First-principles data

compound & space group & system & theory & remark & result \\
\hline
CoIrLaO₆(11-20) slab & P312 & 5.0 Å film & HSE & doubtful: it includes the strain energy of another functional's geometry & surface energy 0.72 J/m2 \\
LaK₃Br₆ & R-3 & - & WC & doubtful: it includes the strain energy of another functional's geometry & formation energy -1.97 eV/atom \\
spinel Mg₂GeO₄ & - & H-for-O substitution, 1 in 32 & TASK & - & net spin moment of the cell 0.999 μB; largest spin moment on one atom 0.389 μB \\
coesite (SiO₂) & - & Mg-for-Si substitution (site 2 of 2), 1 in 8 & SevenNet-l3i5 (machine-learned potential) & - & substitution energy 5.95 eV \\
AlGa₃In₂N₆ & R3 & neutral Ga antisite on the In site (site 1 of 2), 24-atom cell, from the pure elements & SevenNet-0 (machine-learned potential) & - & formation energy -1.33 eV \\
laitakarite (Bi₄Se₃) & - & Te-for-Se substitution (3-fold site), 1 in 12 & r2SCAN+D3(BJ)-ATM+SOC & - & computed gap between filled and empty levels 0.000 eV \\
Pd₄LaCaGe₂ & P-6m2 & - & PET-OMat-S (machine-learned potential) & without LO-TO splitting & highest zone-center phonon 196 cm-1 \\
monoclinic V6C5 & C2/m & neutral N interstitial, 33-atom cell, V-rich & PET-OMAD-S (machine-learned potential) & - & formation energy -0.88 eV \\
SnCa₃ & P6₃/mmc & neutral Sn interstitial, 24-atom cell, Sn-rich & PET-OMat-S (machine-learned potential) & - & formation energy -0.40 eV \\
HfZrGe2As2 & P4mm & Sb substituting for As (5-fold site), 1 in 8 & SCAN+rVV10 & - & substitution energy 0.74 eV \\
InAu₄Ca₅ & P4/mmm & - & PET-OMAD-S (machine-learned potential) & - & bulk modulus 50 GPa \\
Mo₅Ta₁₁ & Pm & neutral Ta vacancy (site 5 of 8), 32-atom cell & HSE12s & - & density of states within about 0.4 eV of the Fermi level 0.825 states/eV per atom \\
Rh₃TiSc₂(101) slab & P4/mmm & 11.9 Å film & r2SCAN-L & doubtful: it includes the strain energy of another functional's geometry & surface energy 1.99 J/m2 \\
Hf2ZrS3Se3 & R3 & - & rev-vdW-DF2 & - & volume 23.5 Å³/atom \\
AgCuAl & I4mm & (100) surface, 4.7 Å film & DFT-LDA & doubtful & work function 4.49 eV \\
NiZr₄Ge & I422 & - & GGA-PBEsol & - & elastic constant C33 125.8 GPa; elastic constant C44 54.86 GPa; Poisson's ratio (Hill average) 0.383; longitudinal speed of sound in a polycrystal 4.755 km/s; transverse speed of sound in a polycrystal 2.068 km/s; elastic Debye temperature 262.4 K \\